* substrate-free film comprising 5 (111) cation planes of the cubic ZrO2 crystal (P-43m), each face losing 2 O per 45 Å² and gaining 2 F for every O lost: r2SCAN+rVV10 (remark: not checked against measurements; the film left that phase as it relaxed, and what it became depends on the search; the bare film was held to its symmetry) reaction energy relative to the bare film per O replaced by 2 F, consuming HF and releasing H2O (negative if favorable) -2.320 eV
* substrate-free HfO2 film with a thickness of 6 cation layers, cut parallel to the (001) plane of the polar Pca21 crystal, bulk polarization along c, both surfaces with 2 HF adsorbed apiece per 26 Å² cell, surface polarity assigned as cleaved: one-shot HSE06 on r2SCAN+rVV10 orbitals and geometries (remark: not checked against measurements; the film left that phase as it relaxed, and what it became depends on the search; rough, as the bare film leaves this phase) ΔE_ads per HF vs. the bare slab (exothermic if negative) -1.989 eV
* substrate-free Hf0.5Zr0.5O2 film with a thickness of 6 cation layers, cut parallel to the (001) plane of the polar Pca21 crystal, polar axis: c, ordering: alternate Hf and Zr planes, adsorbates per 26 Å²: 1 OH⁻ on positive face, 1 H⁺ on negative face: PBEsol on r2SCAN+rVV10 geometries (remark: not checked against measurements; rough, as the bare film leaves this phase) formation energy per pair of surface charges from the clean film and H2O (negative when energetically favoured) -1.186 eV